DFT results

Within hybrid DFT (HSE06), CsK5As2 in P3m1 is found to have an electron effective mass of 0.16 m0.
Within DFT (PBEsol), GdYO$_4$ in Cm (in the LuYO$_4$ lattice) (remark: doubtful) is found to have an electron effective mass of 3.05 m0.
Au$_4$AlGa$_3$O$_8$ in P1 was studied in DFT (r2SCAN), where its electron effective mass equals 0.89 m0.
Within DFT (PBEsol), GdVO4 in I41/amd (+1% uniaxial strain along [110]) is found to have an electron effective mass of 1.03 m0.